Simulation summary

At the r2SCAN+D3(BJ) level, HfSe3 [P21/m] (+1.5% uniaxial strain along [010]) shows a longest Hf bond length in the first coordination shell of 2.870 Å and a ⟨ε⊥⟩ of -0.316 %. At the r²SCAN level, Hf₃TaN₄ [Pmm2] (+2.25% uniaxial strain along [100]) shows a longest Hf bond length in the first coordination shell of 2.294 Å and a ⟨ε⊥⟩ of -0.460 %. According to r²SCAN, Ca₂HfZrSbP₃ [Pm] (at 2 GPa) has a longest Hf bond length in the first coordination shell of 2.864 Å and a volume change of -2.452 %.